DFT results

Task: estimate the DFT-PBEsol result for diruthenium phosphide (Ru2P) [Fm-3m].
Answer: crystallographic density Dx 9.372 g/cc, avg. NN distance rNN 2.376 Å, cell parameter a 5.487 Å and average of the 4 shortest interatomic distances from the Ru site 2.376 Å
In experiments on Ru2P (Pnma), the density is 9.855 g/cm³ (x-ray).

Task: estimate the DFT-PBEsol result for B1 magnesium selenide (+3% uniaxial strain along [110]).
Answer: crystallographic density Dx 4.170 g/cc, avg. NN distance rNN 2.707 Å, min. Se–1NN distance 2.707 Å, d_max from Se to its first coordination shell 2.757 Å and average strain perpendicular to the loading direction -0.658 %
Experiment gives unstrained MgSe (rock salt, Fm-3m) a density of 4.21 g/cm³.